bare Cu(111), N atom (bonded to 2 H and N, and to Cu of the surface) of intact adsorbed tBuNHNH2, coverage 1.14 per nm² | r²SCAN on r²SCAN+rVV10 geometries | Bader charge of N (ground state): -0.83 e | Bader charge of N (with the core hole, counting its charge): -1.00 e | adsorbate's gain of Bader electrons with the core hole (which overstates the charge transfer): 0.52